Al8Cu4Yb in I4/mmm, No. 139 / r2SCAN / wavelength (dip in reflectance) 620 nm / reflectance (dip in reflectance) 64 %
GaMg3Ba4 in P4/mmm, No. 123 / r2SCAN / wavelength (dip in reflectance) 700 nm / reflectance (dip in reflectance) 49 %
W2N in P63/mmc / r2SCAN / wavelength (dip in reflectance) 430 nm / reflectance (dip in reflectance) 40 %
Ca3Pt3Al8 in C2/m / r2SCAN / wavelength (dip in reflectance) 420 nm / reflectance (dip in reflectance) 47 %
Sc8P3OS4 in R-3m / r2SCAN / wavelength (dip in reflectance) 610 nm / reflectance (dip in reflectance) 17 %
Rh6SrGeAs3 in P-6m2, No. 187 / r2SCAN / wavelength (dip in reflectance) 550 nm / reflectance (dip in reflectance) 51 %
LuTe3 in Cmcm, No. 63 / r2SCAN+rVV10 / wavelength (dip in reflectance) 450 nm / reflectance (dip in reflectance) 26 %
SnPdLu in P-62m, No. 189 / r2SCAN / wavelength (dip in reflectance) 470 nm / reflectance (dip in reflectance) 41 %
PtIr2La6 in P-31m, No. 162 / r2SCAN / wavelength (dip in reflectance) 480 nm / reflectance (dip in reflectance) 31 %
Y6SbSe5 in C2/m / r2SCAN+rVV10 / wavelength (dip in reflectance) 520 nm / reflectance (dip in reflectance) 12 %
Ru3Sc3SiAs2 in P-62m, No. 189 / r2SCAN / wavelength (dip in reflectance) 460 nm / reflectance (dip in reflectance) 46 %
Ca2Zn2Si3 in Cmcm / r2SCAN / wavelength (dip in reflectance) 560 nm / reflectance (dip in reflectance) 46 %
Al2CuPt in Fm-3m, No. 225 / r2SCAN / wavelength (dip in reflectance) 740 nm / reflectance (dip in reflectance) 35 %
CoCu3S4 in I-42m, No. 121 / r2SCAN / wavelength (dip in reflectance) 670 nm / reflectance (dip in reflectance) 49 %
Pt2Sr3Sb4 in C2/m, No. 12 / r2SCAN+rVV10 / wavelength (dip in reflectance) 600 nm / reflectance (dip in reflectance) 38 %
Ba2Rh2Sn in C2/c / r2SCAN / wavelength (dip in reflectance) 430 nm / reflectance (dip in reflectance) 45 %
PdBa2Se in Cmcm, No. 63 / r2SCAN+rVV10 / wavelength (dip in reflectance) 400 nm / reflectance (dip in reflectance) 24 %
La4S7 in I-42m, No. 121 / r2SCAN / wavelength (dip in reflectance) 720 nm / reflectance (dip in reflectance) 10 %
HfMnNi6 in P4/mmm / r2SCAN / wavelength (dip in reflectance) 700 nm / reflectance (dip in reflectance) 57 %
Al5CuPtBa in Imm2, No. 44 / r2SCAN / wavelength (dip in reflectance) 670 nm / reflectance (dip in reflectance) 53 %
GaPd2Mg3 in P4/mmm, No. 123 / r2SCAN / wavelength (dip in reflectance) 670 nm / reflectance (dip in reflectance) 71 %
Co3Hf2Si in P6_3/mmc, No. 194 / r2SCAN / wavelength (dip in reflectance) 480 nm / reflectance (dip in reflectance) 52 %
MgZr4Co5 in P4/mmm / r2SCAN / wavelength (dip in reflectance) 690 nm / reflectance (dip in reflectance) 48 %
MgAg2 in Cmcm / r2SCAN / wavelength (dip in reflectance) 410 nm / reflectance (dip in reflectance) 53 %